formula	space group	system	theory	remark	highest Γ-point phonon frequency [cm^-1]
Bi2O2Se	I4/mmm, tetragonal	shear strain of +1.2% between the [100] and [001] directions	DFT (r2SCAN)	without LO-TO splitting	435
Hg3Zn3Se4Te2	Cm	at 0.5 GPa	Stillinger-Weber (force field)	without LO-TO splitting	303
intermetallic AgHfZn4	P6/mmm, hexagonal	-	DFT (PBEsol)	without LO-TO splitting	230
intermetallic Ni2CuSn	I4/mmm, tetragonal	(001) biaxial strain, ε = +1%	hybrid DFT (HSE06)	doubtful: it relaxed to a cell whose proportions differ from the given one's by over 8%; without LO-TO splitting	233
sodium bismuth titanium oxide NaBiTi2O6	R3, rhombohedral	-	SevenNet-0 (machine-learned potential)	without LO-TO splitting	756
chalcopyrite BeSiN2	-	-	DFT (PBEsol)	without LO-TO splitting	884
CuAl2-type In2Cu	I4/mcm, tetragonal	shear strain of +1.5% between the [001] and [100] directions	hybrid DFT (HSE06)	without LO-TO splitting	168
CaPdBi2O6	R3	-	DFT (PBEsol)	without LO-TO splitting	626
CdAlSbSe	R3m	-	CAM-B3LYP	without LO-TO splitting	346
SnSi4Ge2C	Pm	-	DFT (r2SCAN)	without LO-TO splitting	747
MoGeO2	R-3m	-1% uniaxial strain along [11-20]	DFT (PBEsol)	without LO-TO splitting	597
molybdenum carbide MoC	Cmcm, orthorhombic	pressure: 12 GPa	hybrid DFT (HSE06)	without LO-TO splitting	593
SrAu	R-3m	-	DFT (r2SCAN)	without LO-TO splitting	129
Sb2AsS2	C2/m	at 1 GPa	rVV10	without LO-TO splitting	299
cobalt platinum silicide CoPtSi	F-43m, cubic	-	DFT (PBEsol)	without LO-TO splitting	391
HfZr3C2As2	P3m1, trigonal	-	DFT (PBEsol)	without LO-TO splitting	517